1. Hf4GaSi (space group #97): HSE06 (remark: doubtful: it includes the strain energy of another functional's geometry) formation energy -0.63 eV/atom
2. W3Fe (space group #166): vdW-DF (remark: doubtful: it includes the strain energy of another functional's geometry) formation energy 0.16 eV/atom
3. Ca4PTe2Cl (space group I4/mmm): r²SCAN formation energy -1.89 eV/atom
4. IrSi2 (space group #58): TM formation energy -0.44 eV/atom
5. Sn4S3Se (space group #139): r²SCAN formation energy -0.40 eV/atom
6. YCuAl5 (space group #123): r2SCAN+rVV10 formation energy -0.30 eV/atom
7. CaAgSeI (space group R-3m): LDA+SOC (remark: doubtful: it includes the strain energy of another functional's geometry) formation energy -1.25 eV/atom
8. InGaAl2Sb2As2 (space group #8): PBEsol formation energy -0.19 eV/atom
9. NaAuF4 (space group #140): PBEsol formation energy -1.72 eV/atom
10. YZnSn2 (space group #129): SevenNet-0 (machine-learned potential) formation energy -0.49 eV/atom
11. Sr2Mg3AsP7 (space group #8): PBEsol formation energy -0.60 eV/atom
12. La2Co2RhNi (space group #12): PBEsol formation energy -0.29 eV/atom
13. Sr2SnI6 (space group #12): SCAN+rVV10 (remark: doubtful: it includes the strain energy of another functional's geometry) formation energy -1.66 eV/atom
14. Li2TlAs (space group #225): MACE-MPA-0 (machine-learned potential) formation energy -0.40 eV/atom
15. Zr4NiCu (space group #123): OFR2 formation energy -0.20 eV/atom
16. orthorhombic Cu2GeSe3: HSE06 (remark: doubtful: it includes the strain energy of another functional's geometry) formation energy -0.35 eV/atom [expt.: formation enthalpy -173.9 kJ/mol (298 K, EMF)]
17. Mo6RuAg (space group #200): BEEF-vdW formation energy 0.26 eV/atom
18. MoNbCu3Al3 (space group #99): PET-OMAD-S (machine-learned potential) formation energy -0.05 eV/atom
19. TiPdAl (space group #194): HSE06 (remark: doubtful: it includes the strain energy of another functional's geometry) formation energy -0.77 eV/atom
20. Ti4InC2S (space group #187): MS0 formation energy -1.03 eV/atom
21. Be2Zn2Te3Se (space group #5): PBEsol formation energy -0.45 eV/atom
22. CaZrBi2 (space group #166): LDA (remark: doubtful: it includes the strain energy of another functional's geometry) formation energy -0.63 eV/atom
23. MoCr2Al (space group #225): PBEsol formation energy -0.01 eV/atom
24. Sn8S3SeTe4 (space group #166): HSE06 (remark: doubtful: it includes the strain energy of another functional's geometry) formation energy -0.29 eV/atom
25. In3BSb4 (space group #121): SCAN (remark: doubtful: it includes the strain energy of another functional's geometry) formation energy 0.04 eV/atom
26. Hf2SSe2Te (space group P3m1): TM (remark: doubtful: it includes the strain energy of another functional's geometry) formation energy -1.31 eV/atom
27. MgCdZnO3 (space group #11): HSE06 formation energy -1.72 eV/atom
28. Mo2Sn3Ge (space group #42): HSE06 formation energy 0.04 eV/atom
29. InGa2AlO6 (space group #1): PBEsol formation energy -2.09 eV/atom
30. Hf2Ti3Ir (space group #166): PBEsol formation energy -0.44 eV/atom
31. Rb3NaAuICl2 (space group #6): MACE-MPA-0+D3(BJ) (machine-learned potential) formation energy -1.49 eV/atom
32. Zr4CN2 (space group #139): HSE06 formation energy -1.39 eV/atom